amorphous phase of In-Ga-Zn-O with 2:1:3 cation stoichiometry, O atom (bonded to 2 In and 2 Zn; 3.77 Å from the defect) at interstitial H (charge +1; as a hydroxyl; nearest metals Zn at 2.3 Å, Zn at 2.5 Å, Zn at 2.5 Å, Zn at 2.6 Å and Ga at 2.8 Å) by HSE06 on r²SCAN geometries (remark: such values missed their lab check; a learned potential made the glass) -> ¹⁷O quadrupolar coupling constant C_Q 3.82 MHz
α-cristobalite SiO2(101) surface with 4.9 single silanol groups per nm², band of the O-H stretch of OH bonded to Hf (the 3rd highest in wavenumber of 3 such; one mode per cell) at the reacting site before the step Hf-O-H* + SiMe3(NMe2) → Hf-O-SiMe3* + HNMe2 (earlier: HfCl4 binds at O-H and loses Cl as HCl, then H2O replaces the grafted group's Cl with OH, releasing HCl (three times)), 1.6 nm² supercell by rev-vdW-DF2 -> average length of the stretching bonds 0.973 angstrom
inward migration of O at the mixed Si/Ti-terminated (131) surface of C54-TiSi2, axes a < b < c, 1.4 O atoms/nm², from its most stable site up to 2.15 Å deep to that 2.15 to 4.3 Å deep by rev-vdW-DF2 (remark: not checked against measurements; run without spin, though it may be magnetic; a lower route may have been missed; not the effective barrier, as the route passes a lower minimum that would trap the atom) -> saddle-point energy relative to the initial site, ZPE not included 1.10 eV
amorphous phase of In-Ga-Zn-O with 1:4:1 cation stoichiometry, Ga atom (neighbours O at 1.80, 1.83, 1.88 and 1.96 Å; nearest metal Ga at 3.09 Å; 3.34 Å from the defect) at an O vacancy (charge +2; the missing O was bonded to 3 Ga; nearest metals Ga at 2.4 Å, Ga at 2.8 Å, Ga at 2.9 Å, Ga at 3.2 Å and Ga at 3.3 Å) by r²SCAN ΔSCF (remark: not checked against measurements; a learned potential made the glass; includes a lasting rearrangement of the glass; without the cell's charged background, about 0.2 eV higher per unit of positive charge) -> Ga 2p core-level binding energy shift relative to the Ga average in the defect-free film 0.26 eV
vacancy-compensated Pr-doped Hf0.5Zr0.5O2 (monoclinic, P21/c) with 6.25% Pr on cation sites and 1.56% vacancies on O sites, cell and ions relaxed to zero stress, single Hf15Zr15Pr2O63 SQS cell by LDA (remark: not checked against measurements) -> ⟨ε_∞⟩ 5.09
Ir(acac)(CO)2 adsorbed on the (211) surface of Ir precovered by B at 2.2 per nm², 1.82 nm² cell, acac: acetylacetonate by rev-vdW-DF2 -> smallest bond length between Ir of the adsorbate and B of the surface 2.02 angstrom, shortest bond between an Ir atom of the adsorbate and an Ir atom of the surface 2.71 angstrom, smallest bond length between C of the adsorbate and Ir of the surface 1.95 angstrom, largest C-C bond length inside the adsorbate 1.50 angstrom, intra-adsorbate Ir–O bond length 2.03 angstrom, d_max(C-O) within the adsorbate 1.29 angstrom
clean Ge(001)-2×1, neutral Te atom on Ge's site, 1.28 nm² cell by HSE06-D3(BJ)//r²SCAN+rVV10 (remark: r2SCAN+rVV10 missed its lab check; includes a rearrangement of the surface; may include the trapping of the dopant's carrier; the dopant has lost some of that site's bonds) -> energy of the atom in the fourth layer under a dimer row relative to the ninth layer -1.05 eV
zircon-type ZrSiO4, Ir(Si) defect by r²SCAN with HSE06 band edges (remark: spin-orbit coupling matters here, and is left out; less sure for a partly filled d or f shell; an unsure finite-size correction; the host's gap may be too narrow) -> (4−/5−) thermodynamic transition level above the valence band edge 5.73 eV, (4−/5−) thermodynamic transition level below the conduction band edge 0.72 eV
reaction Ru(acac)2(CO)2* → Ru(acac)2(CO)* + CO* on Ru(10-15) precovered with 1.2 acac per nm², 1.69 nm² cell, acac: acetylacetonate by RPBE//rev-vdW-DF2 (remark: the reactant is unbound in this method, so this means little) -> activation barrier relative to the adsorbed reactant 0.00 eV
interstitial F at the metastable form of the coincidence interface of Si-terminated NiSi2(111) with N-terminated TiN(111), Γ = 1/0.88 atoms/nm², 7:12 interface supercell, twisted by 10.9°, TiN lattice strained -2.8% and -2.8% by r2SCAN (remark: this method missed its lab check; an idealized interface, with no sites tried inside the TiN; the clean interface may be only metastable; the fracture surfaces are metastable; the conductor would break within itself first) -> Rice-Wang change in work of separation per solute atom, solute on the NiSi2 fracture surface (negative if embrittling) -2.35 eV, shift in the work of separation per unit interface area due to segregation, for cleavage leaving the solute on NiSi2 -0.43 J/m2
Co(0001) (clean surface), F atom (bonded to 3 Co of the surface) of adsorbed atomic F, adsorbed at an areal density of 1.19/nm² by RPBE ΔSCF on r²SCAN+rVV10 geometries (remark: its lab check passed, but had no case like this) -> F 1s binding energy (referenced to the Fermi level, calibrated to one measured line) 683.77 eV
Pd(100) with one Pd atom 1.9 Å below the surface replaced by Ir by rev-vdW-DF2 (remark: this method missed its lab check on pure metals) -> E_sub (Ir replacing Pd, solid Ir and Pd as references) 0.35 eV, segregation energy E_seg with respect to the same type of site at a depth of 3.9 Å (negative if this site is favoured) 0.04 eV
Si(100)-(2×1) passivated with one F per dimer atom (two per dimer), etch step (*Si)2SiF2 + Br(g) → (*Si)SiBrF2 + *Si• (Br• breaking the Si-Si back bond; once the site has reacted with 1 F2), surface unit cell of 1.18 nm² by HSE06-D3(BJ)//r²SCAN+rVV10 (remark: not checked against measurements; without the halogen atom's spin-orbit coupling) -> reaction energy from the separated reactants to the product, at the best site found -1.46 eV
otherwise H-covered AlN(0001), reaction In(CH3)3(g) + NH2* → NH(In(CH3)2)* + CH4(g) (exchange with a surface group; the two bonds swap partners) at a surface Al atom, H on three top atoms in four, a neighbouring Al bears H, 1.00 nm² cell by r²SCAN+rVV10 (remark: not checked against measurements; a lower path may exist; other bonds change too; the surface rearranged as it relaxed) -> E_a from the start of the path 2.22 eV, E_TS − E(separated reactants) 0.16 eV, E_b,rev referenced to the adsorbed products 2.57 eV
amorphous Ga-Zn oxide (Ga:Zn = 1:2), O atom (neighbours Zn at 1.91 Å (which has 4 O), Zn at 1.91 Å (4 O), Zn at 1.95 Å (4 O)), defect-free, quenched sample 4 by HSE06 ΔSCF on r²SCAN geometries (remark: not checked against measurements; a learned potential made the glass) -> O 1s core-level binding energy shift relative to the O average in the defect-free film -0.86 eV
SiHCl3 on C6H6-precovered (1.8 nm⁻²) Si-terminated tetragonal MoSi2(112), 1.65 nm² surface supercell by r²SCAN+rVV10//rev-vdW-DF2 (remark: the same calculation in rev-vdW-DF2 missed its lab check on clean surfaces) -> adsorption energy E_ads (negative = bound) -0.60 eV